DFT results

With PBEsol on rescaled r2SCAN geometries, we obtain for the Ta_Cu + H_i defect complex in copper (Cu) in Fm-3m, cubic (4.05 Å pair in a 108-site cell, 1 host atom common to both first shells, H–Cu coordination number 6) (remark: not checked against measurements) an Eb (positive if bound) of 0.026 eV.